Computed values

We ran rev-vdW-DF2 on VOCl (Pmmn) and found that its magnetic moment is 0.7 μB per atom. When hexagonal CrZrGe (P-62m) is calculated with WC, the magnetic moment is 0.6 μB per atom. We ran HISS on cubic UNaKCsCl6 (F-43m) and found that its magnetic moment is 0.3 μB per atom. When a slab model of the (0001) surface of PdCo3 (~8 Å thick, outermost Pd replaced by W) is calculated with TM, the magnetic moment is 1.0 μB per atom.